Simulation summary

Si$_{32}$P$_4$O$_{74}$ model of phosphosilicate glass with one phosphorus atom per eight silicon atoms, reaction Si-O + CH3OH → Si-OCH3 + H-O of one molecule with one Si-O bond, at one 1.63 Å bond picked for a low transition state and for a low product, with the attacked Si bonded to 4 O, and the leaving O to 2 Si at an angle of 126° to the bond, with the molecule beside it, before it reacts by r2SCAN+rVV10 (remark: the glass is a bond-switching model) → distance from the attacked Si to the leaving O 1.64 Å, distance from the attacked Si to the molecule's O 5.19 Å, distance from the molecule's O to the transferred H 0.97 Å, distance from the leaving O to the transferred H 5.42 Å